| formula | symmetry | theory | result |
|---|---|---|---|
| Ba2Sc2Ge2O | I4/mmm | r²SCAN+rVV10 | zz component of the Ba electric-field-gradient tensor in its principal axis system 4.03 ×10²¹ V/m²; η_Q(Ba) 0.00; magnitude of C_Q(Ba) 23.0 MHz; highest zero-field quadrupole resonance frequency of the Ba nuclei 11.5 MHz; zz component of the Sc electric-field-gradient tensor in its principal axis system -1.51 ×10²¹ V/m²; η_Q(Sc) 0.70 |
| FePt3 | P63/mmc | DFT (r2SCAN) | zz component of the Fe electric-field-gradient tensor in its principal axis system -1.34 ×10²¹ V/m²; η_Q(Fe) 0.00 |
| Rh4SiP | R-3m | DFT (r2SCAN) | zz component of the Si electric-field-gradient tensor in its principal axis system 0.28 ×10²¹ V/m²; η_Q(Si) 0.00; zz component of the P electric-field-gradient tensor in its principal axis system -0.89 ×10²¹ V/m²; η_Q(P) 0.00 |
| BaPF | Cmcm | DFT (r2SCAN) | zz component of the Ba electric-field-gradient tensor in its principal axis system 1.79 ×10²¹ V/m²; η_Q(Ba) 0.60; magnitude of C_Q(Ba) 10.2 MHz; highest zero-field quadrupole resonance frequency of the Ba nuclei 5.40 MHz; zz component of the P electric-field-gradient tensor in its principal axis system 10.5 ×10²¹ V/m²; η_Q(P) 0.21 |